First-principles data

SrCsSbBr₆ (No. 149), (112̄0) surface plane, 11.4 Å film
functional: GGA-PBEsol
remark: doubtful: the cells may differ in a second way, such as a distortion that only some of them made, so their differences needn't come from the stated change
VBM depth below vacuum: 6.44 eV

InZnCa (No. 189), (101̄0) surface plane, 6.3 Å film
functional: GGA-PBEsol
computed energy band gap: 0.00 eV

Y₆Te₃Se₂ (No. 12), sulfur atom occupying a selenium lattice site, 1 in 6
functional: r²SCAN
N(E) within ~0.4 eV of EF: 0.568 states/eV per atom

γ-copper(II) molybdate, nitrogen atom occupying an oxygen lattice site (site 6 of 12), 1 in 24
functional: SOGGA
total spin magnetic moment of the cell: 3 μ_B
largest atomic spin magnetic moment: 0.567 μ_B

Mo₂NbTaS₈ (No. 25), neutral molybdenum vacancy (site 1 of 2), 24-atom cell
functional: HSE06+D3(BJ)
N(E) within ~0.4 eV of EF: 0.544 states/eV per atom

Rb5Cl4I (I4/mmm), (110) surface, 10.1 Å film
functional: HSE06
conduction band minimum below the vacuum level: 1.10 eV

PdLuAs (No. 157), neutral hydrogen interstitial, 27-atom cell, from the pure elements
functional: AM05
remark: doubtful: it includes the strain energy of another functional's geometry
formation energy E_f: 0.65 eV

Sc2InAl2N5 (Imm2)
functional: DD-r2SCANH+SOC
computed widest DOS gap near the Fermi level EF: 2.809 eV
computed gap between the highest occupied and lowest unoccupied levels: 2.809 eV